crystal; space group; theory; result
Li2NNa; Fm-3m, #225; r2SCAN meta-GGA; net magnetic moment 0.00 μB per atom
F18Na3Ni4; R3, #146; r2SCAN+U; volume 12.5 Å³ per atom
F4H2Mg; C2/m, #12; r2SCAN+rVV10; net magnetic moment 0.00 μB per atom
Cl4MgNa2; Pbam, #55; r2SCAN+rVV10; net magnetic moment 0.00 μB per atom
LuSbTe; P4/nmm; r2SCAN+rVV10; "shear modulus 37 GPa; Young's modulus 95 GPa"
AsKMn4Se3; Pmc2_1, #26; r2SCAN meta-GGA; formation energy -0.83 eV per atom
LiYSiO4; Cc; HSE06 hybrid DFT; theoretical band gap 7.02 eV
Be2GdLaO5; P-1, #2; r2SCAN meta-GGA; "largest atomic moment 6.87 μB; magnetisation 0.00 T; lead of parallel spins over the best other order 0.0 meV per magnetic atom"